Computed values

Sr₂ZnO₃ (Immm, no. 71) / DFT-HSE06 / volume 15.0 Å³ per atom
Ba₂SrPbSe₄ (P2/m, no. 10), +1.5% biaxial strain in the (001) plane / DFT-PBEsol / volume 32.5 Å³ per atom
La₂YO₃ (P-3m1, no. 164) / DFT-r2SCAN / volume 16.0 Å³ per atom
AuCd2GaO4 (I-42m) / DFT-PBEsol / volume 14.8 Å³ per atom